When ZnGeO3 (space group C2/m) is calculated with HSEsol, the theoretical E_g is 2.98 eV.

We ran LDA on HfTaO4 (space group P21/c) and found that its theoretical E_g is 0.00 eV.

When ordered Si0.5Sn0.5 (space group P63mc) ((0001)-plane biaxial strain: +1%) is calculated with HSE06, the theoretical E_g is 0.52 eV.

When InBiS2 (space group P3m1) (at 1.5 GPa) is calculated with PBEsol, the theoretical E_g is 0.65 eV.